{"formula": "IrCuSn4", "sg": "I41/amd, No. 141", "xc": "r2SCAN", "cell volume per atom [Å³/atom]": 22}